Calculations on wz-ZnS with a cation-site Cd concentration of 50% (stress-free, one quasi-random Zn24Cd24S48 cell) with r2SCAN+rVV10 yield a volume per cation of 44.04 Å^3, a ratio of lattice constants c/a of 1.634 and a mean dimensionless internal parameter, u of 0.3753.

Calculations on wurtzite Al0.67Sc0.33N with Zn on 8.33% of the cation sites and Hf on 8.33% of the cation sites (stress-free, one quasi-random Al24Sc16Hf4Zn4N48 cell, uniform polarization reversal through the layered hexagonal structure) with r2SCAN+rVV10 yield a saddle-point volume per cation site of 22.93 Å^3, a (c/a)_TS of 1.269 and a computed electronic band gap (at the transition state) of 1.40 eV.

With r2SCAN+rVV10, we obtain for N,H-codoped polar orthorhombic HfO2 (Pca2_1) with N on 1.56% and H on 1.56% of the anion sites (stress-free, Hf32O62NH cell) a volume per cation of 33.12 Å^3 and a mean polar displacement of the anions from their fluorite sites of 0.285 angstrom.

With r2SCAN+rVV10, we obtain for GaN, layered hexagonal, buckling suppressed by constraint, cation-site dopants Zn (6.25%) and W (2.08%) (stress-free, one quasi-random Ga44Zn3WN48 cell) a volume per cation of 22.35 Å^3 and a ratio of lattice constants c/a of 1.426.

Calculations on polar orthorhombic (Pca21) HfO2 with Gd on 6.25% of the cation sites and compensating vacancies on 1.56% of the O sites (clamped to the polar phase's (001) plane at -1% biaxial strain, in its own lowest orientation, one quasi-random Hf30Gd2O63 cell) with r2SCAN+rVV10 yield a volume per cation of 33.11 Å^3 and a mean biaxial stress (tension positive) of -4.8 GPa.

With r2SCAN+rVV10, we obtain for Mg-Ge codoped zincblende GaN with 25% and 25% of the cations replaced, respectively (stress-free, one quasi-random Ga24Mg12Ge12N48 cell) a volume per cation of 23.10 Å^3.

Calculations on polar orthorhombic (Pca21) HfO2 with Sc on 6.25% of the cation sites and compensating vacancies on 1.56% of the O sites (clamped to the polar phase's (001) plane at +2% biaxial strain, in its own lowest orientation, one quasi-random Hf30Sc2O63 cell) with r2SCAN+rVV10 yield a volume per cation of 33.83 Å^3 and a mean biaxial stress (tension positive) of 6.1 GPa.

With r2SCAN+rVV10, we obtain for polar orthorhombic (Pca21) HfO2 with Sr on 6.25% of the cation sites and W on 6.25% of the cation sites (stress-free, one quasi-random Hf28Sr2W2O64 cell, uniform polarization reversal through the tetragonal structure) a saddle-point volume per cation site of 33.92 Å^3 and a computed electronic band gap (at the transition state) of 3.11 eV.

Calculations on Ca/O co-substituted wurtzite Al0.75Sc0.25N (2.08% of cation sites Ca, 2.08% of anion sites O) (stress-free, one quasi-random Al35Sc12CaN47O cell, uniform polarization reversal through the layered hexagonal structure) with r2SCAN+rVV10 yield a saddle-point volume per cation site of 21.62 Å^3, a (c/a)_TS of 1.292 and a computed electronic band gap (at the transition state) of 2.27 eV.

With r2SCAN+rVV10, we obtain for In-doped polar orthorhombic ZrO2 (Pca2₁) with In on 6.25% of cation sites and charge-compensating vacancies on 1.56% of O sites ((001) film at +2% biaxial strain, one quasi-random Zr30In2O63 cell, uniform polarization reversal with the polar and spacer layers swapping roles) (remark: the band's highest image may be no saddle) a saddle-point volume per cation site of 35.19 Å^3 and a computed electronic band gap (at the transition state) of 3.85 eV.

With r2SCAN+rVV10, we obtain for zinc blende AlN with In on 4.17% of the cation sites and Y on 4.17% of the cation sites (stress-free, one quasi-random Al44In2Y2N48 cell) a volume per cation of 21.68 Å^3.

Calculations on Be-doped polar orthorhombic Hf0.5Zr0.5O2 (Pca2₁) with Be on 3.12% of cation sites and charge-compensating vacancies on 1.56% of O sites ((001) film at 0% biaxial strain, one quasi-random Zr16Hf15BeO63 cell, uniform polarization reversal through the tetragonal structure) with r2SCAN+rVV10 (remark: the tetragonal structure is distorted) yield a saddle-point volume per cation site of 33.53 Å^3 and a computed electronic band gap (at the transition state) of 4.37 eV.

With r2SCAN+rVV10, we obtain for Er-doped polar orthorhombic ZrO2 (Pca2₁) with Er on 6.25% of cation sites and charge-compensating vacancies on 1.56% of O sites (clamped to the polar phase's (111) plane at -2% biaxial strain, in its own lowest orientation, one quasi-random Zr30Er2O63 cell) a volume per cation of 33.51 Å^3 and a mean biaxial stress (tension positive) of -7.5 GPa.

With r2SCAN+rVV10, we obtain for tetragonal (P42/nmc) Hf0.25Zr0.75O2 with La on 6.25% of the cation sites and compensating vacancies on 1.56% of the O sites (stress-free, one quasi-random Zr23Hf7La2O63 cell) a volume per cation of 34.12 Å^3.

With r2SCAN+rVV10, we obtain for Ca-Zr co-doped wurtzite GaN with 8.33% Ca and 8.33% Zr on the cation sites ((0001) film at +2% biaxial strain, one quasi-random Ga40Ca4Zr4N48 cell, lowest unconstrained path found for polarization reversal in 48 formula units) a saddle-point volume per cation site of 24.94 Å^3, a (c/a)_TS of 1.558 and a computed electronic band gap (at the transition state) of 1.85 eV.

With r2SCAN+rVV10, we obtain for cation-codoped polar orthorhombic HfO2 containing Sc (9.38% of cation sites) and V (9.38% of cation sites) (stress-free, one quasi-random Hf26Sc3V3O64 cell, uniform polarization reversal with oxygen crossing the cation planes, through Pbcm) a saddle-point volume per cation site of 31.82 Å^3 and a computed electronic band gap (at the transition state) of 2.04 eV.

Calculations on Mg-Ge co-doped wurtzite GaN with 8.33% Mg and 8.33% Ge on the cation sites (stress-free, one quasi-random Ga40Mg4Ge4N48 cell, uniform polarization reversal through the layered hexagonal structure) with r2SCAN+rVV10 yield a saddle-point volume per cation site of 22.12 Å^3, a (c/a)_TS of 1.395 and a computed electronic band gap (at the transition state) of 1.65 eV.

Calculations on Lu-doped polar orthorhombic Hf0.5Zr0.5O2 (Pca2₁) with Lu on 6.25% of cation sites and charge-compensating vacancies on 1.56% of O sites ((001) film at -2% biaxial strain, one quasi-random Hf15Zr15Lu2O63 cell, uniform polarization reversal through the tetragonal structure) with r2SCAN+rVV10 yield a saddle-point volume per cation site of 32.81 Å^3 and a computed electronic band gap (at the transition state) of 4.15 eV.

With r2SCAN+rVV10, we obtain for Li-Si codoped zincblende GaN with 4.17% and 8.33% of the cations replaced, respectively (stress-free, one quasi-random Ga42Si4Li2N48 cell) a volume per cation of 22.22 Å^3.

Calculations on Pbcn-phase HfO2 with Al and Ta substituting 6.25% and 6.25% of the cations, respectively (clamped to the polar phase's (001) plane at 0% biaxial strain, in its own lowest orientation, one quasi-random Hf28Al2Ta2O64 cell) with r2SCAN+rVV10 yield a volume per cation of 36.27 Å^3 and a mean biaxial stress (tension positive) of 6.6 GPa.

With r2SCAN+rVV10, we obtain for AlN, layered hexagonal, buckling suppressed by constraint, cation-site dopants Zn (16.7%) and Hf (16.7%) (clamped to the wurtzite phase's (0001) plane at -1% biaxial strain, one quasi-random Al32Zn8Hf8N48 cell) a volume per cation of 20.51 Å^3, a ratio of lattice constants c/a of 1.471 and a mean biaxial stress (tension positive) of -30.9 GPa.

Calculations on the nonpolar orthorhombic Pbcn polymorph of Hf0.75Zr0.25O2 at an Ga cation fraction of 6.25% and a compensating O-vacancy site fraction of 1.56% (stress-free, one quasi-random Hf23Zr7Ga2O63 cell) with r2SCAN+rVV10 yield a volume per cation of 36.02 Å^3.

Calculations on wurtzite AlN:Mg,Hf (25 cation% Mg, 25 cation% Hf, substituted as whole cation columns along c) (stress-free, Al24Mg12Hf12N48 cell, lowest unconstrained path found for polarization reversal in 48 formula units) with r2SCAN+rVV10 yield a saddle-point volume per cation site of 22.93 Å^3, a (c/a)_TS of 1.318 and a computed electronic band gap (at the transition state) of 2.44 eV.

Calculations on polar orthorhombic Hf0.25Zr0.75O2 (space group 29) with a cation-site Ti fraction of 6.25% (stress-free, one quasi-random Zr23Hf7Ti2O64 cell, uniform polarization reversal with oxygen crossing the cation planes, through Pbcm) with r2SCAN+rVV10 yield a saddle-point volume per cation site of 32.60 Å^3 and a computed electronic band gap (at the transition state) of 3.56 eV.